DFT results

We ran r2SCAN+rVV10 on initially clean rutile SnO2(110) with 3.1 adsorbed HCl molecules per nm² (surface unit cell of 1.29 nm²) (remark: sensitive to the slab's thickness) and found that its shift of the vacuum level from the unmodified surface (against the potential deep in the slab) is 0.01 eV.
When the Si–Si bond-breaking reaction in H2O solution between the HF2⁻ anion and a corner Si(OH)-Si unit of the H-saturated Si10 cage representing a silicon (111) facet (3 additional explicit water molecules, 1 M etchant, associative mechanism) is calculated with PBE0-D3(BJ)/SMD//B3LYP-D4 (remark: this method missed its lab check; no saddle was found, so a constrained structure stands in for it), the Gibbs energy of the second transition state relative to the separated reactants (Si-Si breaks and H transfer, 25 °C) is 73.5 kJ/mol.
When a Cd-for-Ga substitution in α-gallium(III) nitride (net magnetization 1 μB (q = 0), 0 μB (q = -1)) is calculated with HISS (remark: such barriers missed their lab check, and real ones can be far lower), the classical capture barrier from the configuration-coordinate curves (electron capture at charge 0) is 2.11 eV and the Marcus capture barrier (hole capture at charge -1) is 0.01 eV.
When the gas-phase dissociative ionization e⁻ + MoCpBr → MoBr + Cp⁺ + 2 e⁻ is calculated with ωB97M-V//ωB97X-D3(BJ) (remark: not checked against measurements), the thermochemical threshold energy at 0 K is 12.10 eV.
We ran HSE06 on r2SCAN+rVV10 geometries on a free-standing (110) film of 6 cation layers cut from tetragonal (P42/nmc) ZrO2 (indexed on a 3.6 × 3.6 × 5.2 Å cell, 1×2 cell, bare, held to its symmetry) (remark: not checked against measurements; keeps its phase only while its symmetry is held) and found that its surface energy (mean of both faces) is 1.7 J/m2, its energy relative to the bulk monoclinic (P21/c) phase is 551.1 meV per cation and its magnitude of the difference between its faces' vacuum levels is 0.00 eV.
We ran r2SCAN + Landauer transport on the asymmetric 47° grain boundary (-3 7 -6)/(-3 1 -6) in C11b WSi2 (remark: this method missed its lab check on pure metals' clean boundaries; a lower structure may exist; sensitive to the cell, as the crystal has few channels) and found that its specific resistance is 24.8 fΩ m², its mean electron reflection probability (incident from the (-3 7 -6) grain) is 77.7 %, its mean electron reflection probability (incident from the (-3 1 -6) grain) is 79.4 % and its Landauer conductance per area is 0.03173 ×10¹⁵ S/m².
When the gas-phase DEA channel TiCl2(OH)2 + e⁻ → TiCl2(OH)⁻ + OH is calculated with ωB97M-V//ωB97X-D3(BJ) (remark: not checked against measurements; unsure, as CCSD(T) disagrees; a structure keeps a stray imaginary mode), the thermochemical threshold energy at 0 K is 2.75 eV.
We ran r2SCAN (VASP) on interstitial nickel at an intrinsic stacking fault on the (111) plane of germanium (Ge) in Fd-3m, no. 227 (defect charge of 0) (remark: not checked against measurements) and found that its segregation energy (on the lowest site in the fault, negative if bound) is -0.224 eV.
When C on Si's site near the interface of nitrided SiO2 on the polar faces of 4H-SiC (5.8 Å into the 4H-SiC from interface 1, the Si face, (0001), of 4H-SiC against nitrided SiO2, at a site bonded to 4 C) is calculated with HSE (remark: one site in one model; one charge is only metastable; this method missed its lab check), the vertical level above valence band of 4H-SiC (charge -2 to -1) is 2.47 eV, the relaxation energy after the vertical transition (charge -2 to -1) is 0.86 eV and the mass-weighted displacement ΔQ between the charge states (-1/-2) is 1.5 amu^½ Å.
When an I atom (bonded to Al of the surface) of reacted SiI4 (split into I3Si (on Al and O) and I (on Al)) on clean α-Al2O3(0001) (surface coverage 0.73 nm⁻²) is calculated with HSE06 ΔSCF on r2SCAN+rVV10 geometries (remark: not checked against measurements; other products may be lower), the core-level I 3d5/2 binding-energy shift (relative to I bonded to Si in gaseous SiI4) is -1.71 eV.
When polar Pca2₁ ZrO2 with cation-site fractions of 12.5% Al and 12.5% Ta (unstressed, a single quasi-random Zr24Al4Ta4O64 supercell, uniform P reversal in which polar and spacer layers trade places) is calculated with r2SCAN+rVV10, the volume per cation site (at the transition state) is 34.40 Å³ and the calculated band gap (at the transition state) is 4.3 eV.
We ran r²SCAN on an In atom (bonded to 5 O; 3.33 Å from the defect) at interstitial H (charge -1; as H on metal; nearest metals In at 1.9 Å, In at 2.0 Å, Ga at 3.2 Å, Ga at 3.3 Å and In at 3.3 Å) in amorphous In-Ga-Zn-O (In:Ga:Zn = 2:1:1) (remark: not checked against measurements; a learned potential made the glass; usually not the lowest form at this charge; without the cell's charged background, about 0.2 eV higher per unit of positive charge; with the core hole its sign may differ) and found that its initial-state In 1s binding-energy shift (relative to its element's mean in the defect-free film) is -0.15 eV and its initial-state In 1s binding-energy shift (relative to the same atom without the defect) is -0.01 eV.